DFT results

[r²SCAN+rVV10] Sn₂Pt₃S₃Se₇ (P3m1, #156), neutral sulfur on the selenium site (S_Se) (site 3 of 7), 45-atom host supercell: mean outward shift of the defect site's first shell of neighbours = -0.041 Å, largest shift of a host atom = 0.043 Å